gaseous RuH2F, name: fluorodihydridoruthenium by G0W0@ωB97X-D3(BJ)//ωB97X-D3(BJ) (remark: not checked against measurements; a species has a lower, rearranged form) => binding energy of the occupied level numbered 1 from the HOMO, degenerate sets counted once 9.3 eV, binding energy of the occupied level numbered 2 from the HOMO, degenerate sets counted once 9.6 eV, binding energy of the occupied level numbered 3 from the HOMO, degenerate sets counted once 9.8 eV, binding energy of the occupied level numbered 4 from the HOMO, degenerate sets counted once 10.1 eV, binding energy of the occupied level numbered 5 from the HOMO, degenerate sets counted once 10.2 eV, binding energy of the occupied level numbered 6 from the HOMO, degenerate sets counted once 12.1 eV